Calculated properties

Pd2SnGe (space group Pmn21) | DFT (PBEsol) (remark: doubtful: it includes the strain energy of another functional's geometry) | formation enthalpy: -0.45 eV per atom
ordered Sn0.5Ge0.5Se2 (space group I-4, tetragonal), Ga_Sn, 1 in 5 | DFT (PBE) | substitutional energy: 0.32 eV